DFT results

Formula & Symmetry & Theory & Thermal pressure at 300 K (a) [MPa/K] & Thermal pressure at 300 K (b) [MPa/K] & Thermal pressure at 300 K (c) [MPa/K] \\
\hline
Sr$_{3}$ZnPtO$_{6}$ & R-3c, No. 167 & r2SCAN & 4.8 & 4.8 & 4.8 \\